Mn-Ni-Zn-Al compound Mn2NiZnAl4 (space group Pmmm), -4.5% biaxial strain in the (001) plane
functional: SevenNet-0 (machine-learned potential)
energy relative to the unstrained cell: 27.35 meV/atom
mean in-plane stress, positive in tension: -8.536 GPa

Hg4SnGeSe8 (space group C2), +3.6% uniaxial strain along [010], other dimensions held
functional: r²SCAN
energy relative to the unstrained cell: 4.283 meV/atom
uniaxial stress, positive in tension: 1.315 GPa